Computed values

Q: What does PBEsol on HSE06 geometries give for the P–Mn complex (P(N)–Mn(Ga)) in wurtzite GaN (charge +1, spin 3/2, about Cs symmetry, nucleus: Ga with 4 N at 1.92 to 1.98 Å, 2.89 Å from the atom with the most spin, mean of 2 alike) (remark: the sign means little, as η is near 1)?
A: The e²qQ/h for ⁶⁹Ga is 14.8 MHz.